With GGA-PBEsol, we obtain for C2Cr3Ga (P63/mmc, hexagonal) (+1% axial strain along [11-20] at fixed cross-section) a net magnetization of 0.25 Bohr magnetons per atom.
With LDA, we obtain for LaFe2BiO6 (R-3) (remark: not the ground state) a net magnetization of 1.00 Bohr magnetons per atom.